{"formula": "β-gallium(III) oxide", "sg": "C2/m", "case": "substitutional zinc impurity at the gallium site complexed with interstitial hydrogen (Zn_Ga–H_i), 4-coordinate Ga site, mean Ga–O bond length 1.84 Å, spin-only moments 1 μB (charge +1) and 0 μB (charge 0)", "xc": "HSE06 + one-dimensional multiphonon theory", "remark": "the host also self-traps holes; from an extrapolated curve; such values missed their lab check badly, and real capture can be far faster", "direct multiphonon hole capture cross-section at 300 K, charge state 0 [cm²]": 2.4e-15, "direct multiphonon hole capture cross-section at 150 K, charge state 0 [cm²]": 3.1e-15, "direct multiphonon hole capture cross-section at 450 K, charge state 0 [cm²]": 2.1e-15, "direct multiphonon hole capture coefficient at 300 K for the defect in charge state 0 [cm³/s]": 1.5e-08, "E_a(σ_p) near 300 K, q = 0 before capture [eV]": -0.01}
{"formula": "4H-silicon carbide", "case": "substitutional oxygen impurity at the carbon site complexed with a substitutional scandium impurity at the silicon site (OC–ScSi), hk configuration, C(h) and Si(k) sites, total magnetic moment 0 μ_B for q = +1 and 1 μ_B for q = 0", "xc": "DD-r2SCAN + one-dimensional multiphonon theory with HSE06 coupling", "remark": "the carrier changes its orbital on the way; such values missed their lab check badly, and real capture can be far faster", "direct multiphonon hole capture cross-section at 300 K, charge state 0 [cm²]": 2.5e-22}
{"formula": "wurtzite GaN", "sg": "P63mc", "case": "S on N's site next to interstitial H, net spin 0 μB at charge +2 and 1 μB at charge +1", "xc": "r2SCAN + one-dimensional multiphonon theory with HSE06 coupling", "remark": "one charge is never the lowest (negative U); the pair isn't bound at some charges; from an extrapolated curve; such values missed their lab check badly, and real capture can be far faster", "electron trapping cross-section at 300 K, direct multiphonon mechanism, trap charge +2 before capture [cm²]": 5.2e-15}
{"formula": "zinc-blende GaAs", "sg": "F-43m", "case": "Si on As's site next to a vacancy of As, net spin 0 μB at charge +2 and 1 μB at charge +1", "xc": "DD-r2SCAN + one-dimensional multiphonon theory with HSE06 coupling", "remark": "one charge is never the lowest (negative U); such values missed their lab check badly, and real capture can be far faster", "direct multiphonon hole capture cross-section at 300 K, charge state +1 [cm²]": 2.1e-16}
{"formula": "beta-silicon nitride", "sg": "P6_3/m", "case": "substitutional phosphorus impurity at the silicon site complexed with a nitrogen monovacancy (PSi–VN), 3-coordinate N site, mean N–Si bond length 1.74 Å, spin-only moments 0 μB (charge 0) and 1 μB (charge -1)", "xc": "r2SCAN + one-dimensional multiphonon theory with HSE06 coupling", "remark": "one charge is never the lowest (negative U); from an extrapolated curve; other routes probably dominate; such values missed their lab check badly, and real capture can be far faster", "direct multiphonon hole capture cross-section at 300 K, charge state -1 [cm²]": 9.1e-24}